Pt_Ta substitutional defect in amorphous Ni50Ta50, arithmetic mean over sites by PBEsol on r²SCAN geometries (remark: the same calculation in r2SCAN missed its lab check; a learned potential made the glass; only 2 sites gave a value; sites were chosen for an easy hop of the host's atom) → difference in vacancy-mediated diffusion activation energy from Ta self-diffusion, taken as barrier difference less vacancy binding energy 0.76 eV
Ge on Ta's site in amorphous Ta50Si20N30, mean over sites by r2SCAN (remark: not checked against measurements; a learned potential made the glass; only 1 site gave a value; sites were chosen for an easy hop of the host's atom) → difference in vacancy-mediated diffusion activation energy from Ta self-diffusion, taken as barrier difference less vacancy binding energy -1.99 eV